{"formula": "KSrCl3", "sg": "P4/mbm", "xc": "GGA-PBE", "bulk modulus [GPa]": 21}
{"formula": "rock-salt BHf", "sg": "Fm3̄m", "xc": "optB88-vdW", "bulk modulus [GPa]": 174}